- quartz (SiO2) (P3_221, #154), nearest-neighbor V_Si–H_i pair: PBE0 (remark: v_Si(-3) may not be converged) E_bind for (V_Si–H_i)²⁻ formed from V_Si³⁻ + H_i⁺ (energy cost of separating the pair) 5.62 eV